DFT results

B33 HfNi [Cmcm] by DFT-r2SCAN → shear modulus 35 GPa, Young's modulus 98 GPa
Zn2Ca [P63/mmc, No. 194] by DFT-PBEsol → shear modulus 35 GPa, Young's modulus 87 GPa
rhombohedral AlBiO3 by DFT-r2SCAN → shear modulus 72 GPa, Young's modulus 183 GPa
Sc4GeS2 [Cmcm, No. 63] by DFT-r2SCAN → shear modulus 52.2 GPa, Young's modulus 132 GPa
TiHf5C6 [C2/m, No. 12] by DFT-r2SCAN → shear modulus 191 GPa, Young's modulus 455 GPa
Hg4Ag5P8Cl5 [C2/m, No. 12] by DFT-r2SCAN → shear modulus 21 GPa, Young's modulus 57 GPa
Al3Th [P63/mmc, No. 194] by DFT-r2SCAN → shear modulus 46 GPa, Young's modulus 118 GPa
MgB2O4 [Pbcn, No. 60] by r2SCAN+rVV10 → shear modulus 26 GPa, Young's modulus 71 GPa
HgCu2SiTeS3 [Cm, No. 8] by DFT-r2SCAN → shear modulus 27 GPa, Young's modulus 71 GPa
VCu3Te3Se [R3m, No. 160] by DFT-r2SCAN → shear modulus 22 GPa, Young's modulus 54 GPa
PaPd2Sn [Fm-3m] by DFT-r2SCAN → shear modulus 28 GPa, Young's modulus 80 GPa
Zr2Y3N4 [P-3m1, No. 164] by DFT-r2SCAN → shear modulus 76 GPa, Young's modulus 194 GPa
IrCr2 [Fd-3m, No. 227] by DFT-r2SCAN → shear modulus 155 GPa, Young's modulus 398 GPa
MgTe6O13 [R-3] by DFT-r2SCAN → shear modulus 35.1 GPa, Young's modulus 84 GPa
cubic AlF3 by DFT-r2SCAN → shear modulus 84 GPa, Young's modulus 210 GPa
FeAlO3 [R3c] by DFT-r2SCAN → shear modulus 119 GPa, Young's modulus 305 GPa
chalcopyrite InLiS2, no spin by r2SCAN+rVV10 → shear modulus 17.5 GPa, Young's modulus 46.1 GPa
Zn2GeS4 [Pmn21] by DFT-r2SCAN → shear modulus 27 GPa, Young's modulus 67 GPa
two-layer pseudowollastonite (CaSiO3) [C2/c, No. 15] by DFT-r2SCAN → shear modulus 51 GPa, Young's modulus 129 GPa
Cu6CrO8 [Fm-3m] by r2SCAN+U → shear modulus 46 GPa, Young's modulus 126 GPa
Mn5MgO8 [I-4m2, No. 119] by r2SCAN+U → shear modulus 55 GPa, Young's modulus 146 GPa
LaMn4Si2 [P42/mnm] by DFT-r2SCAN → shear modulus 63 GPa, Young's modulus 151 GPa
wurtzite MgTe [P63mc] by r2SCAN+rVV10 → shear modulus 13 GPa, Young's modulus 34 GPa
Zr3ScN4 [Pm-3m, No. 221] by DFT-PBEsol → shear modulus 171 GPa, Young's modulus 421 GPa